Computed values

Cs2AuF (space group Pnma, #62) was studied in DD-RSH-CAM with spin-orbit coupling, where its calculated band gap equals 4.13 eV.
Li3CuAl2O4F2 (space group P63/mmc, #194) was studied in HSE06 hybrid DFT, where its calculated band gap equals 4.07 eV.
Ta3Ni4Si2 (space group Cmcm, #63) was studied in r2SCAN meta-GGA, where its calculated band gap equals 0.00 eV.
Rb2TaNbO6 (space group P4mm, #99) was studied in r2SCAN meta-GGA, where its calculated band gap equals 2.24 eV.